{"formula": "single-layer α-In2Se3-structured GaInSe3 with atomic planes Se/Ga/Se/In/Se from the bottom up", "case": "the polar form is the one with its fourfold metal below, uniform polarization reversal at fixed lattice", "xc": "DFT-r2SCAN", "remark": "not checked against measurements", "switching barrier (from the polar form) [meV per 5-atom cell]": 476.76, "switching barrier (back from the reversed form) [meV per 5-atom cell]": 8.69}